crystal & space group & system & functional & remark & result \\
\hline
zircon-type EuCrO$_{4}$ (110) & - & slab thickness = 10.3 Å & r2SCAN & - & maximum local spin moment 6.505 Bohr magnetons \\
CrCdO6I & P312 & (11-20) surface, 5.1 Å film & PBEsol & not the ground state & maximum local spin moment 0.766 Bohr magnetons \\
Mn$_{3}$Co$_{4}$Pt & P$\bar{4}$m2 & Co-site Fe (Fe$_\text{Co}$) (site 2 of 3), 1/16 substitution & r2SCAN & doubtful & maximum local spin moment 3.956 Bohr magnetons \\
Li2NiO6I & R3 & - & HSE06 & - & maximum local spin moment 1.248 Bohr magnetons \\
CaFeO$_{2}$Cl (100) & C2/m & slab thickness = 14.1 Å & HSE03 & not the ground state & maximum local spin moment 4.049 Bohr magnetons \\
eta-carbide-type Ti$_{4}$Ni$_{2}$O & - & - & HISS & - & maximum local spin moment 0.560 Bohr magnetons \\
C-type Sc$_{2}$O$_{3}$ & - & Sc-site Ta (Ta$_\text{Sc}$) (site 1 of 2), 1/16 substitution & r2SCAN & - & maximum local spin moment 0.748 Bohr magnetons \\
Rb$_{2}$LiTiCl$_{6}$ (10$\bar{1}$0) & P$\bar{3}$m1 & slab thickness = 18.1 Å & PBEsol & - & maximum local spin moment 0.831 Bohr magnetons \\
MgPt$_{3}$O$_{8}$ & R$\bar{3}$m & neutral Pt-on-Mg antisite defect (Pt$_\text{Mg}$), 48-site supercell & r2SCAN+D3(BJ) & - & maximum local spin moment 0.094 Bohr magnetons \\
IrIn$_{2}$BiO$_{8}$ & Cmmm & - & r2SCAN+D3(BJ) & not the ground state & maximum local spin moment 0.944 Bohr magnetons \\
SrMn$_{2}$F$_{6}$ & P$\bar{3}$1m & - & r2SCAN & - & maximum local spin moment 4.432 Bohr magnetons \\
Ag$_{2}$MnSiS$_{4}$ & I$\bar{4}$2m & - & LDA+U+SOC & - & maximum local spin moment 4.500 Bohr magnetons; largest single-atom μ$_{orb}$ (magnitude) 0.004 Bohr magnetons \\
Fe2Co5Ni2Pd3 & C2/m & - & HSE06 & - & maximum local spin moment 3.478 Bohr magnetons \\
TlCuBiCl$_{6}$ (100) & C2 & slab thickness = 3.5 Å & PBEsol & - & maximum local spin moment 0.471 Bohr magnetons \\
Cr$_{2}$AgSe$_{4}$ & I4$_{1}$/amd & - & HSE06 & - & maximum local spin moment 3.140 Bohr magnetons \\
Li2VF6 & P42/mnm & - & PBEsol+U & - & maximum local spin moment 0.967 Bohr magnetons \\
β-V2O5 & P21/m & Ge substituting for O (site 5 of 5), 1 in 20 & B3LYP & doubtful: differences from other cells or methods may come from unequal k-meshes, smearings or other settings & maximum local spin moment 0.837 Bohr magnetons \\
CuBC$_{4}$N$_{4}$ & P$\bar{4}$3m & Cu-site Ti (Ti$_\text{Cu}$), 1/4 substitution & r2SCAN & doubtful & maximum local spin moment 1.228 Bohr magnetons \\
Ga2MnO8W & Cmmm & - & PBEsol & - & maximum local spin moment 2.461 Bohr magnetons \\
CuSO$_{4}$ & P$\bar{4}$2c & neutral native O interstitial (O$_\text{i}$), 24-site supercell & PBEsol & - & maximum local spin moment 0.614 Bohr magnetons \\
SrCuTeO$_{6}$ & P312 & neutral Li interstitial (Li$_\text{i}$), 27-site supercell & HISS & doubtful: the run may have ended in a false, metastable or unconverged electronic or spin state & maximum local spin moment 0.875 Bohr magnetons \\
Cs$_{2}$TlVF$_{6}$ & - & (110)-oriented film, ca. 13 Å thick, outermost fluorine exchanged for bromine & HSE06 & - & maximum local spin moment 1.653 Bohr magnetons \\
palmierite-type Sr$_{3}$V$_{2}$O$_{8}$ & - & vanadium-site Al (Al$_\text{V}$), Al doping level: 25% & PBEsol & doubtful: the cell's symmetry or starting geometry may have kept it from a lower structure & maximum local spin moment 0.414 Bohr magnetons \\
NaCuZr2F11 & P-1 & - & PBEsol & - & maximum local spin moment 0.749 Bohr magnetons \\